With r²SCAN with hybrid band edges, we obtain for an a-Al0.5Sr0.5O0.91N0.23/GaN stack (remark: a learned potential made the glass; this method failed a lab check: barrier for electrons) an electron injection barrier of 1.67 eV.
Calculations on the ML MoSi2N4/NbS2 interface with r²SCAN+rVV10 with HSE06 band edges (remark: this method failed a lab check: a barrier's change between two contacts, against spectra) yield an n-type barrier height of 1.97 eV and a p-type barrier height of 0.404 eV.
With r²SCAN+rVV10 with HSE06 band edges, we obtain for a hexagonal Zr(0001)/cubic ZrO2(111) stack (remark: this method failed a lab check: a barrier's change between two metals on one substrate) an n-type barrier height of 1.01 eV and a p-type barrier height of 3.98 eV. As measured, Zr on ZrO2 has a Schottky barrier for electrons of 1.8 eV (passive or anodic film on its parent metal, in electrolyte, internal photoemission).
Calculations on a cubic Al(100)/tetragonal ZrSiO4(110) stack with r²SCAN+rVV10 with HSE06 band edges (remark: this method failed a lab check: a barrier's change between two metals on one substrate) yield an n-type barrier height of 1.27 eV and a p-type barrier height of 5.22 eV.